First-principles data

Task: estimate the DFT (PBEsol) result for CN3Ti4 (C2/m, No. 12) (+1.6% uniaxial strain along [100], other dimensions held).
Answer: density of states N(E) averaged over approximately E_F ± 0.2 eV 0.360 states/eV per atom, total energy per atom referenced to zero strain 3.933 meV per atom and uniaxial stress (tension positive) 8.431 GPa

Q: What does GFN1-xTB (tight binding) give for S4WZr (P-6m2, No. 187) (-1% biaxial strain in the (0001) plane) (remark: doubtful: it relaxed to a cell whose proportions differ from the given one's by over 8%)?
A: The density of states N(E) averaged over approximately E_F ± 0.2 eV is 0.176 states/eV per atom, the total energy per atom referenced to zero strain is 2.436 meV per atom and the average in-plane stress (tensile positive) is -2.086 GPa.

Task: estimate the DFT (PBE) result for CuNiPdSn (F-43m, No. 216) (at 7.5 GPa).
Answer: density of states N(E) averaged over approximately E_F ± 0.2 eV 0.490 states/eV per atom and Fermi velocity averaged over the Fermi surface 7.159 10⁵ m/s

Task: estimate the DFT (PBE) result for tetragonal As2BaFe2 (I4/mmm, No. 139) (-1.5% biaxial strain in the (110) plane) (remark: doubtful).
Answer: density of states N(E) averaged over approximately E_F ± 0.2 eV 0.625 states/eV per atom, total energy per atom referenced to zero strain 4.655 meV per atom and average in-plane stress (tensile positive) -2.473 GPa

Q: What does SCAN give for As2AuIn (P4/mmm, No. 123)?
A: The density of states N(E) averaged over approximately E_F ± 0.2 eV is 0.434 states/eV per atom and the Fermi velocity averaged over the Fermi surface is 9.473 10⁵ m/s.

Task: estimate the DFT (PBEsol) result for Ga3Y (P6_3/mmc, No. 194) (remark: doubtful).
Answer: density of states N(E) averaged over approximately E_F ± 0.2 eV 0.254 states/eV per atom

Task: estimate the rev-vdW-DF2 result for MoTe4Zr (P-6m2, No. 187).
Answer: density of states N(E) averaged over approximately E_F ± 0.2 eV 0.322 states/eV per atom

Q: What does DFT (PBEsol) give for ReSb4 (P-1, No. 2) (+0.5% biaxial strain in the (100) plane)?
A: The density of states N(E) averaged over approximately E_F ± 0.2 eV is 0.362 states/eV per atom, the total energy per atom referenced to zero strain is 0.650 meV per atom and the average in-plane stress (tensile positive) is 0.772 GPa.